Calculated properties

DFT (PBEsol) predicts that hexagonal La₂O₃ (P3̄m1, #164) has a static dielectric constant of 26. When it is measured, the static permittivity is 30 (hexagonal). PBE+D3(BJ) gives MoWS2Te2 (P3m1) (1 + 1 superlattice) a static dielectric constant of 17. DFT (PBE) gives CsNaS (P4/nmm, #129) a static dielectric constant of 10. DFT (PBE) gives BaCaNCl (R3m, #160) a static dielectric constant of 20.